{"formula": "Mg5Se3S2", "sg": "Cmc21", "xc": "r²SCAN", "net magnetization [μB/atom]": 0.00}
{"formula": "Ca2Cu5Co4AuGe4O24", "sg": "P2/m", "xc": "r²SCAN", "net magnetization [μB/atom]": 0.05}
{"formula": "Y2RuO6", "sg": "P2/c", "xc": "r²SCAN", "net magnetization [μB/atom]": 0.00}
{"formula": "monoclinic boron oxide", "sg": "C2, #5", "xc": "r2SCAN+rVV10", "net magnetization [μB/atom]": 0.00}
{"formula": "orthorhombic KMn2F7", "sg": "Cmce, #64", "xc": "r2SCAN+U", "net magnetization [μB/atom]": 0.00}
{"formula": "orthorhombic RuInAs2", "sg": "Cmmm, #65", "xc": "r2SCAN+rVV10", "net magnetization [μB/atom]": 0.00}
{"formula": "Ni2Al2O5", "sg": "C2/m", "xc": "r2SCAN+U", "remark": "the magnetic order is undecided", "net magnetization [μB/atom]": 0.11}
{"formula": "Ca5Pd3Te2", "sg": "Cmcm", "xc": "r²SCAN", "net magnetization [μB/atom]": 0.00}
{"formula": "orthorhombic GeRuO3", "sg": "Cmc21, #36", "xc": "r²SCAN", "net magnetization [μB/atom]": 0.09}
{"formula": "hexagonal LuYMoFe3", "sg": "P63mc, #186", "xc": "r²SCAN", "net magnetization [μB/atom]": 0.00}
{"formula": "Li2Pb2S3", "sg": "C2/m", "xc": "HSE06", "net magnetization [μB/atom]": 0.00}
{"formula": "Zr2Cr3Si5", "sg": "Ima2", "xc": "r²SCAN", "net magnetization [μB/atom]": 0.00}
{"formula": "YInHfTe5", "sg": "P-1", "xc": "r2SCAN+rVV10", "net magnetization [μB/atom]": 0.00}
{"formula": "antiperovskite manganese nickel nitride", "xc": "r²SCAN", "net magnetization [μB/atom]": 0.00}
{"formula": "hexagonal ScZrN", "sg": "P63mc, #186", "xc": "r²SCAN", "net magnetization [μB/atom]": 0.00}
{"formula": "Mo16Co13Si19", "sg": "Amm2", "xc": "r²SCAN", "net magnetization [μB/atom]": 0.00}